First-principles data

Compound & Symmetry & Case & Theory & Remark & Result \\
\hline
As3Bi & R-3m & neutral As vacancy defect (v_{As}), 32-atom cell & DFT-PBEsol & - & maximum host-atom displacement 1.427 Å \\
BaBiPt & P63/mmc & (11-20) face, 9.4 Å film & DFT-PBEsol & - & DOS within ~0.4 eV of E_F 0.800 states/eV per atom \\
Be3ZnTeS3 & R3m & - & DFT-PBEsol & - & bulk modulus 80 GPa \\
teepleite (BClH4Na2O4) & - & Te-for-Cl substitution (Te_{Cl}), 1 in 4 & RS-DDH & - & calculated widest gap in the density of states around E_F 4.982 eV; calculated electronic gap between occupied and empty levels 0.000 eV; net spin magnetic moment per cell 1 μ_B; largest local magnetic moment (spin contribution) 0.399 μ_B \\
GaGeMn2 & I4mm & (110) face, 5.7 Å film & DFT-PBEsol & doubtful & vacuum work function 4.7 eV \\
Hf2MoPt & P4/mmm & neutral O interstitial, 32-atom cell, from the pure elements & DFT-PBEsol & - & E_form -1.5 eV \\
CoIrLa6Pt2 & R3 & - & DFT-r2SCAN & - & DOS within ~0.4 eV of E_F 0.765 states/eV per atom \\
GaPdY & Pnma & (001) face, 7.5 Å film & DFT-PBEsol & - & surface energy 1.6 J m-2 \\
Mo2S8WZr & P3m1 & neutral S vacancy defect (v_{S}) (site 8 of 8), 36-atom cell & r2SCAN+rVV10 & - & average outward displacement of the defect's nearest neighbors -0.002 Å; maximum host-atom displacement 0.081 Å \\
aluminum niobate & F-43m & F-for-O substitution (F_{O}), 1 in 16 & DFT-r2SCAN & - & unit-cell parameter a 8.312 Å; avg. dopant–NN distance (2 neighbors) 1.915 Å; change in average atomic volume 1.415 % \\
As2Se6Sn3 & P-3 & neutral Se vacancy defect (v_{Se}), 33-atom cell, from the pure elements & MS0 & doubtful: it includes the strain energy of another functional's geometry & E_form 0.9 eV \\
CsTe & Pbam & Ba substituting for Cs, 25% Ba & B1WC & - & calculated widest gap in the density of states around E_F 0.917 eV; calculated electronic gap between occupied and empty levels 0.917 eV; net spin magnetic moment per cell 1 μ_B; largest local magnetic moment (spin contribution) 0.308 μ_B \\
As2Ba6Pt & C2/m & (010) face, 6.9 Å film & DFT-PBEsol & - & DOS within ~0.2 eV of E_F 0.908 states/eV per atom \\
Al9Pd2Sr3 & Immm & Sn-for-Al substitution (Sn_{Al}) (4-fold site), 5.56% Sn & r2SCAN+D3(BJ)-ATM+SOC & - & DOS within ~0.4 eV of E_F 0.369 states/eV per atom \\
C2Hf4N5Zr3 & Cm & B-for-C substitution (B_{C}) (next to 3 Hf and 3 Zr), 1 in 6 & DFT-r2SCAN & - & DOS within ~0.4 eV of E_F 0.251 states/eV per atom \\
IrO4Ta & C2/m & - & DFT-HSE06 & - & unit-cell parameter a 12.46 Å; b lattice parameter 3.978 Å; lattice parameter c 6.675 Å; theoretical density 9.233 g/cm3; average distance from each atom to its closest neighbor 1.914 Å; β (conventional cell) 108.2 ° \\